First-principles data

Formula & Space group & Case & Method & Remark & Result \\
\hline
orthorhombic As1 Ga4 Sb3 & Amm2, No. 38 & - & PBEsol & without LO-TO splitting & highest-frequency Γ mode without LO–TO splitting 232 cm⁻¹ \\
tetragonal O6 Pb2 Sn1 Ti1 & I4/m, No. 87 & under an applied pressure of 8 GPa & PBE & - & calculated VBM–CBM gap 2.3 eV \\
tetragonal Ca2 F6 Sr1 & I4/mmm, No. 139 & under biaxial strain of -2% in the (001) plane & PBE & - & effective mass of electrons 0.58 mₑ \\
tetragonal Al2 O6 Sr1 Ti1 & P4/mmm, No. 123 & - & PBE & - & mean atomic volume 10 A^3/atom \\